ZnSnGe₂O₆ [C2/c] / r2SCAN / mh* (21° from c): 2.0 m_e / hole eff. mass (b direction): 2.6 m_e / effective mass of holes in a direction inclined at 11° to [101]: 9.4 m_e
K₃Sr₂UTe₆ [C2/m] / r2SCAN+rVV10 / hole eff. mass (7° from a): 2.5 m_e / hole eff. mass (b direction): 4.0 m_e / mh* (7° from c*): 9.8 m_e
La₂TeO₆ [P2₁/c] / r2SCAN / hole eff. mass (b direction): 2.7 m_e / hole effective mass mh* at 22° from the (100) normal: 8.1 m_e / effective mass of holes in the [101̄] direction: 40 m_e
K₂UPuN₄ [P2/m] / r2SCAN / hole eff. mass (7° from a): 3.2 m_e / hole eff. mass (b direction): 3.7 m_e / mh* (7° from c*): 11 m_e
MgPdPt₂O₆ [Cmmm] / r2SCAN / effective hole mass along the crystallographic c axis: 0.51 m_e / hole eff. mass (b direction): 11 m_e / hole effective mass along the a axis: 17 m_e
C6H21BN3P [Cc] / r2SCAN+rVV10 / hole effective mass mh* at 7° from the (100) normal: 12 m_e / hole eff. mass (b direction): 25 m_e / mh* (7° from c): 49 m_e
NaCuSc2Cl8 [P-1] / r2SCAN+rVV10 / effective mass of holes in a direction inclined at 8° to [11̄0]: 7.2 m_e / mh* (2° from c*): 15 m_e
CrRe₂O₈ [C2/m] / r2SCAN+U+rVV10 / hole eff. mass (b direction): 5.0 m_e / hole effective mass along the a axis: 5.2 m_e
Sr₃CaMn₂O₅S₂ [I4̄m2] / r2SCAN / effective hole mass parallel to the ab plane: 11 m_e
Na₂LiIrH₆ [P3̄m1] / r2SCAN / effective hole mass parallel to the ab plane: 11 m_e / effective hole mass along the crystallographic c axis: 21 m_e
LiAg₂IrF₈ [P2/m] / r2SCAN+rVV10 / hole eff. mass (b direction): 7.6 m_e / effective mass of holes in a direction inclined at 8° to [101]: 15 m_e / effective mass of holes in a direction inclined at 11° to [101̄]: 29 m_e
BS₂ [P2₁/c] / r2SCAN+rVV10 / hole eff. mass (b direction): 1.3 m_e / effective hole mass along the crystallographic c axis: 4.7 m_e / mh* normal to the bc plane: 32 m_e
CsGaPu₂Cl₈ [P2/m] / r2SCAN+rVV10 / hole eff. mass (b direction): 5.0 m_e / mh* (6° from c): 9.1 m_e
K2MgBeAs2 [Ibam] / r2SCAN / effective hole mass along the crystallographic c axis: 0.44 m_e / hole effective mass along the a axis: 0.52 m_e / hole eff. mass (b direction): 19 m_e
HfSeS [P3m1] / r2SCAN+rVV10 / effective hole mass parallel to the ab plane: 0.29 m_e / effective hole mass along the crystallographic c axis: 2.5 m_e
RbFeNpN₃ [P1̄] / r2SCAN / hole effective mass along the a axis: 1.1 m_e / mh* (10° from c*): 14 m_e / hole effective mass at 11° from the b axis: 44 m_e
RhH2F6 [C2/c] / r2SCAN+rVV10 / mh* (4° from c*): 11 m_e
C14H10BrF3O4 [P-1] / r2SCAN+rVV10 / effective mass of holes in a direction inclined at 13° to [110]: 9.2 m_e / effective mass of holes in a direction inclined at 20° to [11̄0]: 20 m_e / mh* (5° from c*): 35 m_e
BaCu2Te2 [Pnma] / r2SCAN+rVV10 / hole eff. mass (b direction): 0.22 m_e / effective hole mass along the crystallographic c axis: 1.0 m_e / hole effective mass along the a axis: 1.1 m_e
UBrF2 [Cmcm] / r2SCAN+U / effective hole mass along the crystallographic c axis: 25 m_e / hole eff. mass (b direction): 27 m_e / hole effective mass along the a axis: 29 m_e
NaPtNpO₆ [P3̄1c] / r2SCAN / effective hole mass parallel to the ab plane: 2.3 m_e
La₃MnFeS₇ [P6₃] / r2SCAN / effective hole mass parallel to the ab plane: 5.8 m_e / effective hole mass along the crystallographic c axis: 7.1 m_e
SrAlSnH [P3m1] / r2SCAN / effective hole mass parallel to the ab plane: 0.19 m_e / effective hole mass along the crystallographic c axis: 1.1 m_e
KMnP₃O₉ [R3] / r2SCAN+U / effective hole mass parallel to the ab plane: 49 m_e / effective hole mass along the crystallographic c axis: 17 m_e